With hybrid DFT (HSE06), we obtain for Sn substituting for Ti in MnTiVSe4 (P1) (1 in 4) a ΔE_sub of 2.98 eV.
With DFT (PBEsol), we obtain for Ru substituting for Rh (next to 12 Rh) in YRh7 (Fm-3m) (1 in 28) a ΔE_sub of 0.05 eV.
Calculations on a Pd substitutional on Hg in cinnabar (HgS) (1-in-12 replacement) with hybrid DFT (HSE06) (remark: doubtful: it includes the strain energy of another functional's geometry) yield a ΔE_sub of 0.74 eV.
With DFT (r2SCAN), we obtain for a Cr substitutional on Al in AlSb (1-in-16 replacement) (remark: doubtful) a ΔE_sub of 1.72 eV.